Computed values

Task: estimate the r²SCAN+U result for CoAu2InO6 (C2/c).
Answer: energy separation between the two highest valence bands 0.00 eV

Task: estimate the r2SCAN meta-GGA result for Ag5 F12 Pd2 (P-1).
Answer: Ag 4d electron count per atom (filled states) 9.8, Ag 4d-band center vs. VBM (occupied states) -1.35 eV, Pd 4d electron count per atom (filled states) 8.0, Pd 4d-band center vs. VBM (occupied states) -3.51 eV, F 2p electron count per atom (filled states) 5.6 and F 2p-band center vs. VBM (occupied states) -4.30 eV

Q: What does r2SCAN meta-GGA give for P1 Pd4 (Pm)?
A: The resistivity × MFP, worst axis is 46.5 ×10⁻¹⁶ Ω m².

Task: estimate the r2SCAN meta-GGA result for Ag1 Au6 Mn2 (C2/m).
Answer: Mn 3d electron count per atom (filled states) 5.4, Mn 3d-band center vs. EF (occupied states) -3.57 eV, Ag 4d electron count per atom (filled states) 9.8, Ag 4d-band center vs. EF (occupied states) -5.00 eV, Au 5d electron count per atom (filled states) 9.7 and Au 5d-band center vs. EF (occupied states) -4.62 eV